DFT results

compound, case, functional, remark, V(r = 1.2 Å) [eV], V(r = 1.3 Å) [eV], V(r = 1.4 Å) [eV], V(r = 1.5 Å) [eV], V(r = 1.6 Å) [eV], V(r = 1.8 Å) [eV]
isolated system of one neutral cesium atom and one neutral thallium atom, "lowest electronic state found, relative to the separate atoms", scalar-relativistic CCSD(T), "not checked against measurements; lacks spin-orbit coupling, which matters here", 166.1, 112.1, 77.10, 53.81, 37.99, 19.42